First-principles data

compound & system & functional & remark & result \\
\hline
5-layer stack of MoS2 in AbA BcB AbA BcB CaC stacking & site letters run upward through the stack, cations lowercase and anions uppercase & rev-vdW-DF2 & not checked against measurements & VBM energy with the top-side vacuum level set to zero -5.606 eV; CB edge position vs. top vacuum level -4.660 eV \\
reaction PhEt* + O* → cyclo[C(CHCH3)CHCHCHCHCH]* + OH* on Mo(111) & PhEt: ethylbenzene & RPBE//rev-vdW-DF2 & not checked against measurements & ΔrE for separately adsorbed species -0.10 eV \\